First-principles data

1. TaFeIr$_{2}$ (P4/mmm): r2SCAN meta-GGA λ at the reflectance dip 600 nm, reflectivity at the dip wavelength 52 %
2. YNiAl$_{2}$ (Cmmm): r2SCAN meta-GGA λ at the reflectance dip 410 nm, reflectivity at the dip wavelength 36 %